r2SCAN+rVV10 gives the etch step (*O)3Si(CH3) + HF(g) → (*O)2SiF(CH3) + *OH (HF breaking the Si-O back bond) on low-cristobalite SiO2(101) with 4.9 Si–CH3 per square nanometre (periodic slab with a lateral area of 1.63 nm²) (remark: this method missed its lab check on barriers; a higher saddle may lie on the way; the saddle covers only a later part of the step) a reaction barrier measured from the adsorbed initial state of 1.31 eV and an E(TS) − E(separated reactants) of 0.83 eV.